We ran HSE06 hybrid DFT on Rb$_2$KUO$_4$ in C2/m, No. 12 and found that its largest magnitude of the magnetisation integrated over one U-centred atomic sphere is 0.84 μ_B.